According to DFT-PBEsol, Mg2Pb2SeTe3 (P-4m2) has a mean atomic volume of 37.8 Å^3/atom.

According to HISS, SrSn3Te3Se (Amm2, No. 38) has a theoretical min. direct gap of 0.622 eV and a directionally averaged hole effective mass (harmonic mean) of 0.080 m_0.

At the DFT-HSE06 level, Hf4Sn2Bi3Sb3 (Fmm2) shows a mean atomic volume of 24.8 Å^3/atom.

At the MACE-MPA-0 (machine-learned potential) level, AuCdAlTe3 (Cm, No. 8) shows an isotropic shear modulus μ (Hill approximation) of 12.42 GPa, a Young's modulus E in the Hill approximation of 33.92 GPa, a Poisson's ratio from the Hill-averaged bulk and shear moduli of 0.365, a longitudinal wave speed cL in a polycrystal of 3.111 km s⁻¹, a polycrystalline transverse sound velocity of 1.433 km s⁻¹ and an elastic-constant Debye temperature TD of 150.0 K.

According to rVV10, orthorhombic Sb2Se3 (Pnma) (-1% biaxial strain in the (100) plane) has a theoretical electronic band gap of 0.73 eV. When unstrained Sb2Se3 (Pnma) is measured, the band gap is 1.2 eV (300 K).

According to N12, MgPb3Sn2Se6 (P3m1) (+3.6% shear strain between [11-20] and [1-100]) has an E_strained − E_unstrained of 2.479 meV per atom and a σ_shear of 0.795 GPa.

According to DFT-PBEsol, IrSb (P63/mmc) (remark: without LO-TO splitting) has a highest optical phonon frequency at Γ of 182 cm⁻¹.

At the HSE06+BSE level, MgAl2HfO6 (R3) shows an Eb (lowest direct exciton) of 0.776 eV, a lowest bright exciton energy of 6.205 eV and an index of refraction n at a wavelength of 589 nm accounting for electron-hole attraction of 1.951.

According to BLYP, PtIn2 (Fm-3m) (+1.2% biaxial strain in the (111) plane) has a DOS near EF (about ±0.2 eV) of 0.487 states/eV per atom, an average band velocity magnitude at EF of 8.793 10⁵ m/s, an E_strained − E_unstrained of 1.876 meV per atom and a mean in-plane stress σ∥ (positive = tensile) of 0.994 GPa.

According to HSE06+D3(BJ), SbSCl (P3m1, No. 156) (remark: without LO-TO splitting) has a highest optical phonon frequency at Γ of 305 cm⁻¹.

At the DFT-PBEsol level, CaPd3B (P4mm, No. 99) (+4.5% shear strain between [001] and [110]) shows a theoretical electronic band gap of 0.00 eV.

According to PET-OMat-S (machine-learned potential), Y3RuZn2 (P4/mmm, No. 123) has a formation energy per atom of -0.39 eV atom⁻¹.

At the DFT-HSE06 level, NbMo7 (Im-3m, No. 229) shows a theoretical electronic band gap of 0.00 eV.

At the WC level, LuScTa2O8 (C2, No. 5) shows a directionally averaged hole effective mass (harmonic mean) of 2.056 m_0.

According to DFT-r2SCAN, CdHgZn2S4 (I-4, No. 82) has a formation energy per atom of -0.76 eV atom⁻¹.

According to vdW-DF-cx, MoRu2Ni (P-6m2, No. 187) (at 1.5 GPa) has a mean atomic volume of 13.3 Å^3/atom.

According to DFT-r2SCAN, Sr2PdPtAs2 (Pc, No. 7) has a mean interatomic distance between platinum and its 3 nearest neighbouring atoms of 2.483 angstrom and a mean interatomic distance between palladium and its 3 nearest neighbouring atoms of 2.509 angstrom.

At the PET-OMat-S (machine-learned potential) level, FeGe3Se2Te2 (Cm, No. 8) (remark: not the ground state) shows a formation energy per atom of -0.04 eV atom⁻¹.

According to DFT-HSE06, zinc-blende CdS (F-43m, No. 216) (+3% shear strain between [110] and [001]) has a theoretical min. direct gap of 1.837 eV. Experimentally, unstrained CdS (cubic, F-43m) has a band gap of 2.41 eV.

According to r²SCAN+SOC, KBeSb (P63/mmc, No. 194) (remark: doubtful: it includes the strain energy of another functional's geometry) has a formation energy per atom of -0.35 eV atom⁻¹.

According to PET-MAD-S 1.6 (machine-learned potential), Cs2K2BeSb2 (R-3m, No. 166) has a B0 of 12 GPa.

At the DFT-PBEsol level, AlHCl (I4/mmm, No. 139) shows a softest optical mode frequency at q = 0 (negative if unstable) of 20.32 cm⁻¹, an orientationally averaged electronic relative permittivity εr,∞ of 4.991, a zero-frequency electronic refractive index (directional average) of 2.234 and a birefringence (ne − no) of -0.381.

According to DFT (LDA), Ca4BiTe2Br (I4/mmm, No. 139) (at 0.5 GPa) (remark: without LO-TO splitting) has a highest optical phonon frequency at Γ of 194 cm⁻¹.

At the PET-OMat-S+D3(BJ) (machine-learned potential) level, KTaSe2 (P-6m2, No. 187) shows a softest optical mode frequency at q = 0 (negative if unstable) of 110.2 cm⁻¹, a direction-averaged lattice contribution to the thermal conductivity at room temperature of 6.194 W/(m K), a lattice thermal conductivity κ⊥ (normal to c) at room temperature of 7.278 W/(m K), a c-axis component of the lattice thermal conductivity tensor at room temperature of 4.028 W/(m K) and a direction-averaged lattice contribution to the thermal conductivity at room temperature with every element isotopically pure of 6.308 W/(m K).